Calculations on a shorted capacitor of polar (Pca21) HfO2 (001) between W(110) electrodes (8 cation planes thick, bcc W strained to fit the film, abrupt single-domain model, polarization counted from cubic fluorite, with 1/2 O removed for each outermost cation at its top interface, polarized toward the top interface) with RPBE on r2SCAN+rVV10 geometries (remark: not checked against measurements) yield an out-of-plane electric field in the film (negative if it opposes the polarization) of -1.3 MV/cm.

With PBEsol on r2SCAN+rVV10 geometries, we obtain for a shorted metal/Zn0.67Mg0.33O/metal structure ((0001)-oriented wurtzite film, Ru(0001) electrodes) (8 cation layers thick, ordered alloy with zigzag minority-cation chains, hcp Ru strained to match the film, single domain, abrupt interfaces) (remark: not checked against measurements; a band edge is near the Fermi level in r2SCAN+rVV10, so carriers may spill into the film) an out-of-plane electric field in the film (negative if it opposes the polarization) of 5.2 MV/cm.

Calculations on a shorted capacitor of polar (Pca21) ZrO2 (001) between N-ended MoN(0001) electrodes (8 cation planes thick, NiAs-type MoN strained to fit the film, abrupt single-domain model, polarization counted from cubic fluorite) with TASK on r2SCAN+rVV10 geometries (remark: not checked against measurements; the electrode is strained by up to 7.6%; an electrode reconstructed) yield an out-of-plane electric field in the film (negative if it opposes the polarization) of 11.2 MV/cm.

Calculations on (0001)-oriented wurtzite Al0.86B0.14N between shorted (111)-oriented molybdenum electrodes (8 cation monolayers, alloy ordered with zigzag chains of the minor cation, misfit taken up by straining the bcc Mo, atomically abrupt interfaces, no domain walls) with TASK on r2SCAN+rVV10 geometries (remark: not checked against measurements) yield an out-of-plane electric field in the film (negative if it opposes the polarization) of -5.3 MV/cm.

Calculations on a shorted capacitor of polar (Pca21) ZrO2 (001) between W(110) electrodes (8 cation planes thick, bcc W strained to fit the film, abrupt single-domain model, polarization counted from cubic fluorite, with 1/2 O added and 1/2 H added for each outermost cation at its top interface, polarized away from the top interface) with r2SCAN+rVV10 (remark: not checked against measurements) yield an out-of-plane electric field in the film (negative if it opposes the polarization) of 2.6 MV/cm.

Calculations on a shorted capacitor of polar (Pca21) Hf0.5Zr0.5O2 (001) between W(110) electrodes (8 cation planes thick, ordered alloy, bcc W strained to fit the film, abrupt single-domain model, polarization counted from cubic fluorite, with Ta in place of all the outermost cations and 1/2 O added for each outermost cation at its top interface, polarized away from the top interface) with RPBE on r2SCAN+rVV10 geometries (remark: not checked against measurements) yield an out-of-plane electric field in the film (negative if it opposes the polarization) of 0.1 MV/cm.

Calculations on a metal-ferroelectric-metal stack of (111)-oriented Pca2_1 Hf0.5Zr0.5O2 and Rh(111) electrodes at zero bias (6 cation planes thick, ordered alloy, fcc Rh strained to fit the film, abrupt single-domain model, polarization counted from cubic fluorite, with 1/2 O removed and 1/2 N added for each outermost cation at its top interface, polarized away from the top interface) with r2SCAN+rVV10 (remark: not checked against measurements) yield an out-of-plane electric field in the film (negative if it opposes the polarization) of 2.2 MV/cm.

With r2SCAN+rVV10, we obtain for a shorted metal/Al0.67Sc0.33N/metal structure ((0001)-oriented wurtzite film, Ru(0001) electrodes) (10 cation layers thick, ordered alloy with zigzag minority-cation chains, hcp Ru strained to match the film, single domain, abrupt interfaces) (remark: not checked against measurements) an out-of-plane electric field in the film (negative if it opposes the polarization) of 1.4 MV/cm.

Calculations on a metal-ferroelectric-metal stack of (111)-oriented Pca2_1 Hf0.5Zr0.5O2 and Pt(111) electrodes at zero bias (6 cation planes thick, ordered alloy, fcc Pt strained to fit the film, abrupt single-domain model, polarization counted from cubic fluorite, with 1/2 O removed for each outermost cation at its top interface, polarized toward the top interface) with r2SCAN+rVV10 (remark: not checked against measurements; an electrode reconstructed) yield an out-of-plane electric field in the film (negative if it opposes the polarization) of -1.6 MV/cm.

With RPBE on r2SCAN+rVV10 geometries, we obtain for (0001)-oriented wurtzite ZnO between shorted (111)-oriented nickel electrodes (film thickness 8 cation planes, face-centered cubic nickel strained in-plane to match the film, atomically sharp interfaces, single-domain state) (remark: not checked against measurements; a band edge is near the Fermi level in r2SCAN+rVV10, so carriers may spill into the film) an out-of-plane electric field in the film (negative if it opposes the polarization) of 3.9 MV/cm.

Calculations on a shorted capacitor of polar (Pca21) Hf0.5Zr0.5O2 (001) between Mo(110) electrodes (8 cation planes thick, ordered alloy, bcc Mo strained to fit the film, abrupt single-domain model, polarization counted from cubic fluorite, with 1/6 O added for each outermost cation at its top interface, polarized toward the top interface) with r2SCAN+rVV10 (remark: not checked against measurements) yield an out-of-plane electric field in the film (negative if it opposes the polarization) of 0.2 MV/cm.

Calculations on a shorted capacitor of polar (Pca21) Hf0.5Zr0.5O2 (001) between O-ended RuO2(100) electrodes (8 cation planes thick, ordered alloy, rutile RuO2 strained to fit the film, abrupt single-domain model, polarization counted from cubic fluorite, with 1/2 O removed and 1/2 N added for each outermost cation at its top interface, polarized toward the top interface) with TASK on r2SCAN+rVV10 geometries (remark: not checked against measurements; an electrode reconstructed; the film became distorted at an interface) yield an out-of-plane electric field in the film (negative if it opposes the polarization) of -11.7 MV/cm.

Calculations on a shorted capacitor of wurtzite ZnO (0001) between W(110) electrodes (8 cation planes thick, bcc W strained to fit the film, single domain) with RPBE on r2SCAN+rVV10 geometries (remark: not checked against measurements; an interface reacted; sensitive to the k-mesh; a band edge is near the Fermi level in r2SCAN+rVV10, so carriers may spill into the film) yield an out-of-plane electric field in the film (negative if it opposes the polarization) of 0.9 MV/cm.

With TASK on r2SCAN+rVV10 geometries, we obtain for a shorted Al0.86Sc0.14N thin-film capacitor (wurtzite structure, (0001) orientation) with MoN(0001) electrodes terminated by nitrogen (abrupt-interface single-domain slab with 8 cation planes, minority cations forming ordered zigzag chains, film lattice imposed in plane on NiAs-type MoN) (remark: not checked against measurements; an electrode reconstructed; sensitive to spin) an out-of-plane electric field in the film (negative if it opposes the polarization) of 4.7 MV/cm.

With LDA on r2SCAN+rVV10 geometries, we obtain for a shorted capacitor of polar (Pca21) Hf0.5Zr0.5O2 (001) on Ti-ended TiN(111) and under Ta(110) (8 cation planes thick, ordered alloy, rock-salt TiN and bcc Ta strained to fit the film, abrupt single-domain model, polarization counted from cubic fluorite, polarized away from the top interface) (remark: not checked against measurements; the film became distorted at an interface) an out-of-plane electric field in the film (negative if it opposes the polarization) of -3.1 MV/cm.

With PBEsol on r2SCAN+rVV10 geometries, we obtain for (0001)-oriented wurtzite AlN between shorted (111)-oriented platinum electrodes (8 cation planes thick, fcc Pt strained to fit the film, abrupt single-domain model, with 1/3 N added for each outermost cation at its top interface, polarized away from the top interface) (remark: not checked against measurements; an electrode reconstructed) an out-of-plane electric field in the film (negative if it opposes the polarization) of 4.9 MV/cm.

Calculations on a tetragonal KNbO3(001) thin film (space group P4mm) with vanadium (001) top and bottom electrodes shorted together (16 cation planes thick, ending in NbO2 below and KO above, bcc V strained to fit the film, abrupt single-domain model, polarized away from the top interface) with RPBE on r2SCAN+rVV10 geometries (remark: not checked against measurements; the electrode is strained by up to 5.8%; sensitive to the k-mesh; carriers spilled into the film in r2SCAN+rVV10, so barriers and fields reflect a pinned band edge, not the interface) yield an out-of-plane electric field in the film (negative if it opposes the polarization) of 0.5 MV/cm.

With TASK on r2SCAN+rVV10 geometries, we obtain for a shorted capacitor of wurtzite AlN (0001) between Ru(0001) electrodes (8 cation planes thick, hcp Ru strained to fit the film, abrupt single-domain model, with 1/3 N added for each outermost cation at its top interface, polarized away from the top interface) (remark: not checked against measurements) an out-of-plane electric field in the film (negative if it opposes the polarization) of 4.2 MV/cm.

With RPBE on r2SCAN+rVV10 geometries, we obtain for a tetragonal P4mm KNbO3(001) slab between two TiN(001) contacts held at the same potential (16 cation planes thick, ending in NbO2 below and KO above, rock-salt TiN strained to fit the film, started as one domain, polarized toward the top interface, polarity named as it started) (remark: not checked against measurements; the electrode is strained by up to 6.0%; the film split into two opposed domains, so its polarization and field are only means; carriers spilled into the film in r2SCAN+rVV10, so barriers and fields reflect a pinned band edge, not the interface; rough, as the potential in the film isn't linear) an out-of-plane electric field in the film (negative if it opposes the polarization) of -1.0 MV/cm.

With LDA on r2SCAN+rVV10 geometries, we obtain for a Pca2_1 Hf0.5Zr0.5O2(001) ferroelectric capacitor with RuAl(110) top and bottom electrodes in short circuit (8 cation layers thick, ordered alloy, CsCl-type RuAl strained to match the film, abrupt interfaces, single domain, polarization relative to cubic fluorite) (remark: not checked against measurements) an out-of-plane electric field in the film (negative if it opposes the polarization) of 0.3 MV/cm.

Calculations on a tetragonal P4mm PbZr0.5Ti0.5O3(001) slab between two TiC(001) contacts held at the same potential (17 cation planes thick, ending in PbO, ordered alloy, rock-salt TiC strained to fit the film, abrupt single-domain model) with RPBE on r2SCAN+rVV10 geometries (remark: not checked against measurements; the electrode is strained by up to 7.7%; a band edge is near the Fermi level in r2SCAN+rVV10, so carriers may spill into the film) yield an out-of-plane electric field in the film (negative if it opposes the polarization) of -4.1 MV/cm.

With RPBE on r2SCAN+rVV10 geometries, we obtain for an orthorhombic (Pca2_1) HfO2(001) ferroelectric capacitor with Rh(111) electrodes at zero bias (thickness 8 cation planes, fcc-Rh strained in plane to the ferroelectric, atomically sharp interfaces, monodomain, polarization with respect to the cubic fluorite phase) (remark: not checked against measurements; the electrode is strained by up to 5.8%) an out-of-plane electric field in the film (negative if it opposes the polarization) of 3.9 MV/cm.

With LDA on r2SCAN+rVV10 geometries, we obtain for an orthorhombic (Pca2_1) Hf0.5Zr0.5O2(111) ferroelectric capacitor with Ru(0001) electrodes at zero bias (6 cation planes thick, ordered alloy, hcp Ru strained to fit the film, abrupt single-domain model, polarization counted from cubic fluorite, with Hf in place of all the outermost cations at its top interface, polarized away from the top interface) (remark: not checked against measurements) an out-of-plane electric field in the film (negative if it opposes the polarization) of 1.8 MV/cm.

Calculations on an MFM capacitor at V = 0 (film: Pca21 HfO2 (001), both electrodes: VN (111) with N termination) (NaCl-type VN strained onto a film of 8 cation planes, sharp-interface monodomain model, polarization relative to the cubic CaF₂-type structure) with LDA on r2SCAN+rVV10 geometries (remark: not checked against measurements; an electrode reconstructed) yield an out-of-plane electric field in the film (negative if it opposes the polarization) of 11.0 MV/cm.